Simulation summary

wurtzite AlN, V_{Al}-Y_{Al} associate, charge -1, spin 1, about Cs symmetry, nucleus: Al with 4 N at 1.86 to 1.90 Å, 1.86 Å from the atom with the most spin, mean of 2 alike; PBEsol on HSE06 geometries (remark: the isotropic part lacks core polarization); isotropic component of the aluminum-27 hyperfine interaction: -10.7 MHz; ²⁷Al dipolar hyperfine coupling b (A_∥ = a_iso + 2b): 0.53 MHz
alpha-Al2O3 [R-3c], Zr_{Al}-Cl_{O} associate, charge +1, spin 1/2, about C1 symmetry, nucleus: Al with 5 O at 1.77 to 2.03 Å and 1 Cl at 2.13 Å, 4.09 Å from the atom with the most spin; DFT-HSE06 (remark: the isotropic part lacks core polarization); isotropic component of the aluminum-27 hyperfine interaction: 30.6 MHz; ²⁷Al dipolar hyperfine coupling b (A_∥ = a_iso + 2b): 1.77 MHz